Calculated properties

compound	case	theory	remark	surface–adsorbate Al–Ru bond length [Å]
bare RuAl(110)	surface Al atom (bonded to 6 Ru and 3 Al, and to 2 O and Ru of the adsorbate; 0.1 Å below the adsorbate-free surface's top heavy atom; one of 2 alike) beside intact adsorbed RuO4, coverage 1.00 per nm²	r2SCAN+rVV10	partly dissociated, with a bond stretched by over 18%; at best metastable, as a reacted form is lower	2.34